{"compound": "Mn2GeS4", "space_group": "Pnma", "system": "(110) surface, ending in 2 S over GeS2, from the bulk band edges", "method": "HSE06", "ionization potential [eV]": 6.1}
{"compound": "AlMg2CuSe4", "space_group": "I-42m", "system": "(1 0 1) surface plane, a half-occupied layer of Cu termination above Se, from the bulk band edges", "method": "HSE06", "ionization potential [eV]": 6.1}
{"compound": "SrZnO2 (strontium zinc oxide)", "space_group": "Pnma", "system": "(1 0 1) surface plane, Zn termination above Sr and O, from the bulk band edges", "method": "HSE06", "ionization potential [eV]": 5.1}
{"compound": "Mn3Fe4V6O24", "space_group": "P-1", "system": "(001) surface, ending in half a plane of O over Fe, from the bulk band edges", "method": "r²SCAN+U", "ionization potential [eV]": 6.4}
{"compound": "CrGaCu2O4", "space_group": "P-3m1", "system": "(01-11) surface plane, a half-occupied layer of Cr termination above O, from the bulk band edges", "method": "r²SCAN+U", "ionization potential [eV]": 4.3}
{"compound": "β-tin(II) pyrophosphate", "space_group": "P-1", "system": "(0 1 0) surface plane, Sn termination above O, from the bulk band edges", "method": "r²SCAN", "ionization potential [eV]": 5.8}
{"compound": "Ni2Ba2ClF7", "space_group": "P21/m", "system": "(1 0 0) surface plane, 2 F termination above 2 F and Ba, from the bulk band edges", "method": "r²SCAN+U", "ionization potential [eV]": 6.9}
{"compound": "EuAl3(BO3)4 (europium aluminum borate)", "space_group": "C2", "system": "(0 0 1) surface plane, O termination above O and B, from the bulk band edges", "method": "HSE06", "ionization potential [eV]": 8.1}
{"compound": "BaGe2P2", "space_group": "P42mc", "system": "(1 0 1) surface plane, 2 Ge termination above Ge and BaP2, from the bulk band edges", "method": "r²SCAN", "ionization potential [eV]": 4.4}
{"compound": "CaCN2 (calcium cyanamide)", "space_group": "Pnma", "system": "(0 1 0) surface plane, CaCN2 termination above CaCN2, from the bulk band edges", "method": "r²SCAN", "ionization potential [eV]": 5.0}
{"compound": "vacancy-ordered double perovskite cesium tin(IV) chloride", "system": "(1 1 1) surface plane, CsCl3 termination above Sn, from the bulk band edges", "method": "r²SCAN+rVV10", "ionization potential [eV]": 7.1}
{"compound": "CsUVO6", "space_group": "P21/c", "system": "(100) surface, ending in Cs over O, from the bulk band edges", "method": "HSE06", "ionization potential [eV]": 6.3}